LDA run on tetragonal NaCdP (P4/nmm, #129) finished: incompressibility = 47 GPa
r²SCAN run on monoclinic Sr2AgCuSe4 (C2/m, #12) finished: incompressibility = 42 GPa
PET-OMat-S (machine-learned potential) run on rhombohedral ZnSc4As4S (R3m, #160) finished: single-crystal elastic constant C44 = 2.44 GPa, Poisson's ratio (Hill) = 0.448
r²SCAN run on orthorhombic Ga3AlSbAs3 (Pmm2, #25) finished: ΔE_f = -0.4 eV per atom
r²SCAN+D3(BJ) run on orthorhombic N (Immm, #71) (remark: doubtful: two programs disagree under rev-vdW-DF2) finished: cell volume per atom = 19 Å^3/atom
PET-OMAD-S (machine-learned potential) run on tetragonal CaIn2Se4 (I422, #97) finished: polycrystalline shear modulus in the Voigt-Reuss-Hill approximation = 16.02 GPa, modulus of elasticity (Hill average) = 41.54 GPa, single-crystal elastic constant C11 = 43.82 GPa, single-crystal elastic constant C12 = 29.88 GPa, single-crystal elastic constant C13 = 17.71 GPa, single-crystal elastic constant C33 = 95.68 GPa
HSE06 run on monoclinic AgSn2P3 (Cc, #9) finished: calculated E_g = 0.4 eV
PBEsol run on orthorhombic W2Cu (Fmmm, #69) finished: ΔE_f = 0.3 eV per atom